compound & space group & case & functional & remark & result \\
\hline
reaction of Cu(dmap)2 with OH in the gas phase to form Cu(CH$_3$N(CH$_3$)CH$_2$C(CH$_3$)O)(dmap) + H$_2$O & - & dmap: 1-dimethylamino-2-propoxide & ωB97M-V//ωB97X-D3(BJ) & spin-contaminated & Eckart transmission coefficient for the highest-energy transition state at 100 °C 1; Eckart transmission coefficient for the highest-energy transition state at 200 °C 1; Eckart transmission coefficient for the highest-energy transition state at 300 °C 1; Eckart transmission coefficient for the highest-energy transition state at 400 °C 1 \\
m-HfO$_2$ & - & (Ti$_{Hf}$–C$_{O}$) defect complex, charge -1, spin 1/2, on the O site with 4 Hf at a mean 2.20 Å, about C1 symmetry, nucleus: O with 1 Ti at 2.02 Å and 2 Hf at 2.04 to 2.10 Å, 2.73 Å from the atom with the most spin & r²SCAN on HSE06 geometries & this charge is never the stable one & ¹⁷O quadrupolar coupling constant C$_Q$ -1.24 MHz; site spin magnetisation (Voronoi-cell integration) 0.015 electrons \\
diamond (C) & - & Zn$_{C}$, neutral defect with 2 unpaired electrons & r2SCAN & rough, as its spin state depends on the k-points & on-site IFC of Zn (softest axis) 23.6 eV/Å²; on-site IFC of Zn (intermediate axis) 23.6 eV/Å²; on-site force constant of Zn along the stiffest direction 41.9 eV/Å² \\
single adatom of Mo on Cu(100) with one quarter of its top-layer sites taken by W & - & - & PBEsol & the same calculation in r2SCAN+rVV10 missed its lab check on metal adatoms; a lower site may have been missed; the adatom is metastable, as it's lower once it enters or rearranges the surface; the adatom is partly embedded, or the surface buckles under it; the added element's arrangement is assumed & E$_{ads}$ (vs. isolated atom, negative = bound) -6.367 eV \\
one C atom on free-standing monolayer h-BN with a four-atom hole (one N and its three neighbours) & - & where it lands & rev-vdW-DF2 on r²SCAN+rVV10 geometries & bonds of the sheet break open & net spin magnetisation 2 μB \\
intermetallic Al$_3$Sc & No. 221 & randomly distributed Hf_Sc substitutional defects, 12.0 defects per 100 lattice sites, i.e. 48% of the Sc sublattice & PBEsol & - & g(E$_F$), electronic density of states per atom at the Fermi level 0.31 states/(eV atom) \\
aqueous-phase oxidation of Si(GeH$_3$)$_2$F-GeH$_3$ (a cluster representing SiGe) at the Si-Ge bond by the HO$_2$⁻ ion & - & reactants plus 3 explicit H2O, etchant conc. 1 M, multistep oxidative route & ωB97M-V/C-PCM//B3LYP-D4 & this method missed its lab check; the change with temperature is unreliable; another of the molecules may react from a side branch more easily; ωB97M-V's barriers for Ge and SiGe are far above those from measured etch rates & decadic logarithm of the Eyring–Polanyi rate per bond in s⁻¹ at 80 °C with etchant at 1 mol dm⁻³ 7.0 \\
amorphous ternary oxide containing gallium and zinc in a mole ratio of 1 to 5 & - & Ga atom (bonded to 4 O; 3.29 Å from the defect) at an O vacancy holding two H (charge 0; as two H on metals; the missing O was bonded to 4 Zn; nearest metals Zn at 2.0 Å, Zn at 2.1 Å, Zn at 2.4 Å, Zn at 2.8 Å and Zn at 2.9 Å) & r2SCAN & not checked against measurements; a learned potential made the glass; includes a lasting rearrangement of the glass; with the core hole its sign may differ & initial-state Ga 1s binding energy relative to the average for gallium in the defect-free film 0.26 eV; Ga 1s binding energy shift in the initial-state approximation, relative to the same atom without the defect 0.11 eV \\
4H-SiC & P63mc & Ti on Si's site next to interstitial H, 4H polytype, charge 0, spin 1/2, on the quasi-cubic site of Si, about Cs symmetry, nucleus: C with 4 Si at 1.89 to 1.91 Å, 5.15 Å from the atom with the most spin & HSE06 & this charge is never the stable one & principal ¹³C hyperfine coupling constant of smallest magnitude 7.33 MHz; principal ¹³C hyperfine coupling constant of intermediate magnitude 7.40 MHz; principal ¹³C hyperfine coupling constant of largest magnitude 10.5 MHz; core-polarization contribution to the ¹³C isotropic hyperfine coupling constant -0.88 MHz \\
(110)-oriented Si slab with one Si-H bond per top atom, to which 2.4 HCl per nm² is then added & - & recoil ejection of H from the surface, PKA: outermost H with 1 H–Si bond to the surface, direction: outward normal, cell: 1.25 nm², temperature: 0 K & r²SCAN molecular dynamics & this method missed its lab check on differences between elements' cohesive energies; from the kinematics of one elastic head-on hit from behind, so not a sputtering threshold & kinematic minimum of the He ion energy for producing the threshold recoil 6.11 eV; kinematic minimum of the Ne ion energy for producing the threshold recoil 21.7 eV; kinematic minimum of the Ar ion energy for producing the threshold recoil 40.9 eV; kinematic minimum of the Kr ion energy for producing the threshold recoil 83.6 eV; kinematic minimum of the Xe ion energy for producing the threshold recoil 130 eV; minimum electron kinetic energy needed to reach the recoil threshold 1.80 keV \\
the reaction CoSi(s) + CoCp2(g) → Co2Si(s) + 15/2 C(s) + 5/2 CH4(g) & - & - & optB88-vdW//rev-vdW-DF2 & this method missed its lab check, putting depositions too far uphill & ΔE$_{elec}$ of reaction -5.28 eV; Gibbs free energy of reaction at 200 °C and 1 bar partial pressure of each gas -5.94 eV; Gibbs free energy of reaction at 300 °C and 1 bar partial pressure of each gas -6.07 eV; Gibbs free energy of reaction at 400 °C and 1 bar partial pressure of each gas -6.19 eV \\
F on O's site in amorphous In-Ga-Zn oxide (In:Ga:Zn = 4:1:1) & - & at an O site originally bonded to Ga at 2.00 Å, Zn at 2.07 Å, In at 2.27 Å, In at 2.30 Å, Fermi level at the conduction band minimum, against ½F2 and ½O2 & DD-PBE0 & a learned potential made the glass; not checked against measurements; one site in one model; includes a lasting rearrangement of the glass & energy of formation for charge state +1 -1.24 eV \\
amorphous In-Ga-Zn oxide (In:Ga:Zn = 4:2:3) & - & In atom (bonded to 5 O; 2.83 Å from the defect) at interstitial H (charge -1; as a hydroxyl; nearest metals Zn at 2.4 Å, In at 2.7 Å, In at 2.8 Å, In at 2.8 Å and Ga at 3.4 Å) & r2SCAN & such values missed their lab check, which had only other elements; a learned potential made the glass; it may ionize in a larger cell; metals trap two of the electrons, and in HSE06 such forms are almost never as stable as charge +1; includes a lasting rearrangement of the glass; the sign means little, as η is near 1 & ¹¹⁵In C_Q 111 MHz; quadrupole asymmetry parameter η 0.91 \\
F-terminated β-Ga$_2$O$_3$(010) (11.6 F/nm²) & - & reaction Ga* + en(g) → Ga(en)* (en = ethylenediamine) at a top Ga atom (originally bonded to 3 F and 2 O), surface area of 1.37 nm² per cell & rev-vdW-DF2//r²SCAN+rVV10 & not checked against measurements; the surface is metastable, as it has a lower form & reaction energy for uptake of the ligand -3.06 eV \\
acid ionization [Pd(SO$_4$)(H$_2$O)$_3$](aq) ⇌ H⁺(aq) + [Pd(SO$_4$)(OH)(H$_2$O)$_2$]⁻(aq) & - & ligand, in any protonation state: sulfate & ωB97M-V/SMD//B3LYP-D4 with 12 explicit outer waters plus a DLPNO-CCSD(T) correction found without them & the same calculation in ωB97M-V/SMD missed its lab check; the method's mean absolute error on like measurements is 1.9 log units & ionisation constant pKa at 25 °C 7.4 \\
amorphous ternary oxide containing indium and zinc in a mole ratio of 1 to 1 & - & In atom (bonded to 4 O and 1 H; to 5 O without the defect; 1.83 Å from the defect) at an O vacancy holding one H (charge +1; as H on metal; the missing O was bonded to 1 In and 3 Zn; nearest metals In at 1.8 Å, Zn at 2.1 Å, Zn at 2.3 Å, Zn at 3.1 Å and Zn at 3.3 Å) & LAK on r²SCAN geometries & such values missed their lab check, which had only other elements; a learned potential made the glass; includes a lasting rearrangement of the glass & ¹¹⁵In C_Q 131 MHz \\
HCOOH* → HCOO* + H* on EtCp-precovered Ir(111) (1.2 EtCp/nm²) & - & in-plane cell area 1.61 nm² & optB88-vdW//rev-vdW-DF2 & the same calculation in rev-vdW-DF2 missed its lab check on clean surfaces' barriers & E$_{TS}$ − E$_{IS}$, with the adsorbed reactant as initial state 0.16 eV; reverse activation barrier from the separately adsorbed products 0.76 eV \\
RhCl(CO)$_2$* + Si* → Rh(CO)$_2$* + SiCl* step on the (100) surface of Rh & - & - & RPBE//rev-vdW-DF2 & a lower path, on which other bonds change too, may exist & ΔE‡ from the separately adsorbed reactants 0.64 eV \\
reactant complex of the gas-phase ligand exchange AlH(CH3)2 + Al(N(CH3)2)3 → Al(N(CH3)2)(CH3)2 + AlH(N(CH3)2)2 & - & S = 0 & r²SCAN-D4//ωB97X-D3(BJ) & not checked against measurements & relative enthalpy at 298 K (vs. separated reactants) -148.6 kJ mol⁻¹ \\
clean Si(001)-2×1 & - & reaction Ge2H6(g) → Ge2H5* + H* (dissociative adsorption) at neighbouring atoms of two dimers in one row (bare Ge and bare Ge), 2.36 nm² cell & r²SCAN+rVV10 & this method missed its lab check on barriers & barrier height referenced to the adsorbed state 0.34 eV \\
clean Pd(111) & - & C atom (bonded to O and Mo, and to Pd of the surface; one of 2 alike) of intact adsorbed Mo(CO)6, coverage 0.95 × 10¹⁴ cm⁻² & r²SCAN ΔSCF on r²SCAN+rVV10 geometries & not checked against measurements; at best metastable, as a reacted form is lower & C 1s core-level shift (work function of the adsorbate-free surface added) with respect to C bound to O and Mo in gaseous molybdenum hexacarbonyl -2.42 eV; initial-state part of the C 1s shift (relative to C bonded to O and Mo in gaseous hexacarbonylmolybdenum, after adding the adsorbate-free surface's work function) 0.28 eV; final-state (screening) part of the C 1s shift (relative to C bonded to O and Mo in gaseous hexacarbonylmolybdenum, after adding the adsorbate-free surface's work function) -2.70 eV \\
interstitial H near the interface of HfO2/SiO2 on Si(110) & - & 1.2 Å into the Si from interface 1, the upper (110) face of Si against SiO2, bonded to 1 O at charge +1, bonded to 1 Si at charge -1 & HSE06 & one site in one model; its depth differs with its charge; this method missed its lab check; includes rebonding & ΔQ between the relaxed geometries of charge states +1 and -1 9.2 amu^½ Å \\
Al(CH$_3$)$_3$(ads) → Al(CH$_3$)$_2$(ads) + CH$_3$(ads) on the Al-terminated (110) surface of Al$_3$Ti at a CH$_3$CH(CH$_3$)O precoverage of 3.6 nm⁻² & - & in-plane cell area 1.4 nm² & harmonic transition-state theory on RPBE//rev-vdW-DF2 & the layer rearranges into a higher form than its reference, and a lower one may exist; an adsorbed state may be short-lived; the saddle has no imaginary mode on a rigid slab & common logarithm of the rate constant of the back reaction in s⁻¹ per site, at 300 °C and unit coverages 2.0 \\
zirconium silicide ZrSi$_2$ & No. 63 & manganese diffusion by exchange with a vacancy, Zr-site substitution with a V_Zr partner, c < a < b setting & optB86b-vdW on r²SCAN geometries & - & transition-state manganese magnetic moment 2.11 μB \\
Ti & No. 194 & freestanding [0001]-oriented nanowire, 1.07 nm in diameter,, 24 atoms per unit cell & r2SCAN & - & bond deficit of the ideal cut normalised to the bulk bond count (r$_{cut}$ = 3.45 Å) 25 %; share of atoms with fewer nearest neighbours than in the bulk (ideal cut) 75 % \\
V_O near the SiO$_2$/relaxed Si$_{0.25}$Ge$_{0.75}$(001) interface & - & 0.1 Å into the Si0.25Ge0.75 from interface 1, total charge 0, reaction: Si-Si + H2 → Si-H + H-Si & r²SCAN+rVV10 & one path at one site in one model; may include a change elsewhere in the stack; not checked against measurements & apparent reaction barrier measured from the isolated neutral site and gaseous H$_2$ 2.22 eV; final-state energy relative to the isolated neutral site and gas-phase H$_2$ 0.25 eV \\
cubic Y$_2$O$_3$ & No. 206 & (N$_{O}$–N$_{O}$) defect complex, charge +3, C1 symmetry, local vibrational mode: the only one, mainly a stretch of N-N & r2SCAN & - & mode kinetic energy fraction on the second of the defect's two N atoms 0.50; fractional contribution of one of the defect's two nitrogen atoms to the kinetic energy of the mode 0.50; displacement angle θ relative to ⟨110⟩ (other N of the two in the defect) 10 degrees \\
first transition state in the aqueous cleavage of the Si-H bond of SiH(SiH3)2-H (a cluster model of silicon) by F⁻ & - & 6 further explicit waters, etchant at 1 mol/L, associative path; at this point: Si-F forms & B3LYP-D4/C-PCM & - & length of the Si–H bond to the leaving group 1.485 Å; imag. freq. (abs. value) 54 1/cm; bond-forming Si–F distance 2.062 Å; attack angle relative to the bond to the leaving group 83 degrees \\
HfS$_2$:Cl (space group P-3m1) with Cl substituting 2.08% of S, [Cl_S] = 6.2×10²⁰ cm⁻³ & - & layered bulk, neutral dopants in a periodic supercell, undoped r2SCAN+rVV10 lattice parameters, without SOC & LAK on r²SCAN+rVV10 geometries & not checked against measurements & cell volume times rms matrix element of the dopant potential between conduction states separated by 1.00 Å⁻¹ and lying 0.00 eV from the band edge 26 eV Å³ \\
hydrogen-passivated Ge(111) surface with one H per outermost Ge atom & - & C atom (in C6H18HfN3; bonded to 3 H and N; one of 6 alike) of the adsorbed product of the step Ge-H* + Hf(NMe2)4 → Ge-Hf(NMe2)3* + HNMe2, coverage 0.80 × 10¹⁴ cm⁻² & r²SCAN ΔSCF on r²SCAN+rVV10 geometries & not checked against measurements; the product may have lower forms & C 1s binding-energy shift relative to gas-phase Hf(NMe2)4 (C bonded to 3 H and N), averaged over 8 atoms of this kind -0.12 eV; ΔBE_initial(C 1s) vs. C bonded to 3 H and N in gas-phase Hf(NMe2)4, 8-atom mean 1.00 eV; final-state (screening) contribution to the C 1s core-level shift relative to C bonded to 3 H and N in gaseous Hf(NMe2)4, a mean over 8 such atoms -1.12 eV \\
aqueous-phase Si–Cl cleavage through HF attack on a Si(SiH$_3$)$_3$–Cl cluster representing silicon after halogen etching & - & with 3 extra explicit water molecules and 1 M etchant, via an associative route & LC-ωPBE-D3(BJ)/SMD//B3LYP-D4 & this method missed its lab check; a lower path may exist & Gibbs free energy barrier at 25 °C (largest rise from the reactants or any preceding minimum) 28.1 kJ mol⁻¹; decadic logarithm of the Eyring–Polanyi rate per bond in s⁻¹ at 25 °C with etchant at 1 mol dm⁻³ 7.9 \\
a 3-layer stack of MoS2 in AbA BcB CbC stacking & - & sites lettered from the bottom, anions in capitals & rev-vdW-DF2 & not checked against measurements; this method probably binds layers somewhat too strongly & interlayer binding energy E$_b$ per interface 22.68 meV/Å^2 \\